{"compound": "gas-phase reaction PdCl2(tmeda) → PdCl2 + tmeda", "system": "tmeda: tetramethylethylenediamine", "method": "ωB97M(2)//PBE0-D3(BJ)", "remark": "not checked against measurements; far from the other functionals; spin-orbit coupling is treated only roughly", "bond dissociation enthalpy, ΔH_298 [kJ mol⁻¹]": 352.3}
{"compound": "(010)-oriented 180° domain boundary in polar orthorhombic HfO2, space group Pca2_1", "system": "with the tetragonal pattern reversed and the polar layers in register, which is locally Pbca, strained across the polar axis by -3% along a and 0% along b", "method": "HSE06 on r2SCAN+rVV10 geometries", "remark": "not checked against measurements", "σDW [mJ/m²]": -44.8, "wall-migration energy barrier for a single step of the entire wall, with O moving across the cation plane [mJ/m²]": 280.9}
{"compound": "amorphous InGaZnO4 quenched at 3 K/ps", "system": "Ga atom (bonded to 4 O; 3.46 Å from the defect) at interstitial H (charge +1; as a hydroxyl; nearest metals In at 2.5 Å, In at 2.7 Å, In at 2.7 Å, Zn at 2.7 Å and Ga at 2.7 Å)", "method": "r2SCAN", "remark": "not checked against measurements; a learned potential made the glass; without the cell's charged background, about 0.2 eV higher per unit of positive charge; with the core hole its sign may differ", "Ga 1s XPS binding energy shift (initial-state approximation) referenced to the mean of all Ga sites in the defect-free film [eV]": 0.45, "initial-state contribution to the Ga 1s binding energy shift, referenced to the same atom with no defect present [eV]": 0.05}
{"compound": "free-standing ZrO2 slab (parent phase: polar orthorhombic Pca21, orientation: (101), cation layers: 8)", "system": "polar axis c, with 2 H2O taken up on each face and 1 × (H⁺ taken off on the positive face and H⁺ added on the negative face) per 37 Å² cell", "method": "r2SCAN on r2SCAN+rVV10 geometries", "remark": "not checked against measurements; sensitive to the arrangement of H", "vacuum level of the positively polarized surface relative to the negatively polarized surface [eV]": 1.01}
{"compound": "Mo (110), bare", "system": "reaction Mo(CO)6 → Mo(CO)5* + CO* at a full inhibitor layer of (dimethylamino)trimethylsilane (bound by SiMe3(NMe2) → SiC5H14N* + ½ H2; 2.0 per nm²), less one molecule per cell,, 1.54 nm² cell, gas at 10 Pa", "method": "transition-state theory on rev-vdW-DF2//r2SCAN+rVV10", "remark": "not checked against measurements; from a constrained structure, not a true saddle; the product can fall back, so it assumes a further step that takes 1 s; with estimated vibrations", "log10 of the net rate per site in s⁻¹ at 150 °C, for this reaction in the absence of competing ones": 3.4, "log10 of the net rate per site in s⁻¹ at 250 °C, for this reaction in the absence of competing ones": 3.0, "log10 of the net rate per site in s⁻¹ at 350 °C, for this reaction in the absence of competing ones": 2.8}
{"compound": "gaseous BH2(NHMe)", "system": "name: (methylamino)borane", "method": "ωB97M-V//ωB97X-D3(BJ)", "N 2p AO contribution to the ionized MO (vertical ionization) [%]": 66, "B 2p AO contribution to the ionized MO (vertical ionization) [%]": 14, "H 1s AO contribution to the ionized MO (vertical ionization) [%]": 12, "C 2p AO contribution to the ionized MO (vertical ionization) [%]": 6, "rms radius of the orbital vacated by ionization without geometry relaxation [Å]": 1.4}
{"compound": "t-phase ZrO2 (P42/nmc) with 3.12% Sr (cation-site basis) and 1.56% compensating O vacancies (O-site basis)", "system": "clamped to the polar phase's (001) plane at -3% biaxial strain, in its own lowest orientation, one quasi-random Zr31SrO63 cell", "method": "r2SCAN+rVV10", "Sr effective coordination number": 6.8, "average bond distance of Sr to its bonded neighbors [Å]": 2.410, "Zr effective coordination number": 6.5, "average bond distance of Zr to its bonded neighbors [Å]": 2.134, "O effective coordination number": 3.3, "average bond distance of O to its bonded neighbors [Å]": 2.138}
{"compound": "In2O3 in the amorphous phase", "system": "O atom (bonded to 4 In; 2.92 Å from the defect) at an O vacancy (charge +2; the missing O was bonded to 4 In; nearest metals In at 2.3 Å, In at 2.5 Å, In at 2.5 Å, In at 2.6 Å and In at 3.1 Å)", "method": "r2SCAN", "remark": "not checked against measurements; a learned potential made the glass; without the cell's charged background, about 0.2 eV higher per unit of positive charge; with the core hole its sign may differ", "O 1s XPS binding energy shift (initial-state approximation) referenced to the mean of all O sites in the defect-free film [eV]": 0.50, "initial-state contribution to the O 1s binding energy shift, referenced to the same atom with no defect present [eV]": 0.43}
{"compound": "gas-phase reaction SiEt(OMe)3 → SiH(OMe)3 + C2H4", "method": "CCSD(T)//PBE0-D3(BJ)", "remark": "not checked against measurements", "single-step enthalpy barrier at 298 K [kJ mol⁻¹]": 350.4}
{"compound": "gas-phase reaction Si(vinyl)(OMe)3 → Si(OMe)3 + vinyl", "method": "a collision-limit estimate on PBE0-D3(BJ)", "remark": "not checked against measurements", "maximum possible log10 k∞ at 200 °C, k∞ in s⁻¹": -26.9, "maximum possible log10 k∞ at 300 °C, k∞ in s⁻¹": -18.8, "maximum possible log10 k∞ at 400 °C, k∞ in s⁻¹": -13.2}
{"compound": "alpha-Si3N4", "system": "Br incorporated on the N sublattice, on the 6c site with 3 Si neighbours at a mean 1.73 Å", "method": "r2SCAN with HSE06 band edges", "ZPL position for hole capture by a center of charge -1 [eV]": 3.63, "lattice relaxation energy for hole capture by the -1 charge state [eV]": 1.01, "avg. phonon energy (h⁺ capture at q = -1) [meV]": 68, "classical barrier height Eb for nonradiative h⁺ capture at q = -1 [eV]": 1.71, "emission bandwidth at 300 K for hole capture by a center of charge -1 [eV]": 0.66}
{"compound": "aqueous Si(OSiH3)2(OH)-OSiH3 + OH⁻ reaction (Si–O cleavage, SiO2 cluster model)", "system": "3 further explicit waters, etchant at 1 mol/L, associative path", "method": "ωB97M-V/SMD//B3LYP-D4", "remark": "this method missed its lab check", "complexation free energy at 25 °C (reactant complex minus separated reactants) [kJ mol⁻¹]": -24.0, "free energy of TS1 with respect to the isolated reactants at 25 °C (Si–O formation with 2 H transfers) [kJ mol⁻¹]": 47.8, "ΔGIM relative to the sum of the isolated reactants (adduct intermediate, T = 25 °C) [kJ mol⁻¹]": -4.4, "Gibbs free energy change ΔG on going from the separated reactants to the second TS (Si–O scission) at 25 °C [kJ mol⁻¹]": 25.4, "G(product complex) − G(separated reactants) at 25 °C [kJ mol⁻¹]": -13.0}